DFT results

Crystal  Symmetry  System  Theory  Maximum power factor per unit relaxation time (PF/τ) for Seebeck magnitudes ≥ 100 μV/K at 300 K [×10¹⁰ W/(m K² s)]
Cd₃Se₂S  Cc, no. 9  holes in the valence band  r2SCAN+SOC  7.5